LDA gives the (001) surface of C54 TiGe2 [Fddd] (11.0 Å film) (remark: doubtful: it includes the strain energy of another functional's geometry) a surface energy of 1.92 J/m².
PBEsol+D3 gives ordered InSe<sub>0.5</sub>S<sub>0.5</sub> (100) [Pmn2<sub>1</sub>] (8.1 Å film) (remark: doubtful: it includes the strain energy of another functional's geometry) a surface energy of 0.59 J/m².